crystal, symmetry, system, method, remark, result
I5LiNaRb3, "Imm2, orthorhombic", -, HISS, -, average electron effective mass 0.31 mₑ
Ge2HfSi6Ti2Zr, "C2, monoclinic", -, DFT (r2SCAN), -, volume per atom 15.6 Å3/atom
GeHf2S4Se2, "Cm, monoclinic", "-1.5% [010] uniaxial strain, lateral dimensions fixed", r2SCAN+D3(BJ), without LO-TO splitting, highest phonon wavenumber at q = 0 (without LO–TO splitting) 364 cm^-1
P2ScTi2Zr, "I4mm, tetragonal", -, DFT (PBEsol), -, compression modulus 143 GPa